| Compound | Space group | Functional | Remark | Excess enthalpy over a mechanical mixture of F-43m AlN and F-43m InN [meV atom⁻¹] |
|---|---|---|---|---|
| AlInN2 | P-4m2 | PBE0 | doubtful: it includes the strain energy of another functional's geometry | 63.64 |
| AlIn3N4 | P-43m | PET-MAD-S 1.6 (machine-learned potential) | - | 37.97 |